First-principles data

We ran HSE12s on Mg4RhAg (space group P4/mmm) and found that its lowest optical-branch frequency at the BZ center (negative for an imaginary mode) is 63.24 cm-1.

We ran MACE-MPA-0 (machine-learned potential) on Ag3Bi (space group Pmmn) (with the lattice vectors of Ag3Sb) and found that its lowest optical-branch frequency at the BZ center (negative for an imaginary mode) is 43.34 cm-1.